- Bi3Sb3S4Te5 (space group P1): rVV10 ΔE_f -0.25 eV per atom
- hexagonal IrMgGe (space group No. 189): SevenNet-0 (machine-learned potential) ΔE_f -0.48 eV per atom
- Ga4AlPSb4 (space group Imm2): PET-OMAD-S (machine-learned potential) ΔE_f -0.16 eV per atom
- Ta4AlS8 (space group F-43m): r²SCAN+SOC ΔE_f -1.24 eV per atom
- monoclinic CrCu2Cs2Te4 (space group No. 12): r2SCAN meta-GGA ΔE_f -0.64 eV per atom
- monoclinic NbRb3SeSTe2 (space group No. 8): DFT-LDA ΔE_f -0.98 eV per atom
- tetragonal Sc3SiN (space group No. 127): DFT (PBEsol) ΔE_f -1.24 eV per atom
- orthorhombic Al2CuPtRu2 (space group No. 65): DFT (PBEsol) ΔE_f -0.46 eV per atom
- hexagonal Ni2Fe (space group No. 189): DFT (PBEsol) ΔE_f 0.00 eV per atom
- FeCo4Ni8 (space group C2/m): HSE06 hybrid DFT (remark: doubtful: it includes the strain energy of another functional's geometry) ΔE_f -0.11 eV per atom
- ScBi2Se2S2Cl (space group Cm): rMS-RPBEl (remark: doubtful: it includes the strain energy of another functional's geometry) ΔE_f -0.79 eV per atom
- monoclinic Pd3Se4 (space group No. 12): r2SCAN meta-GGA ΔE_f -0.32 eV per atom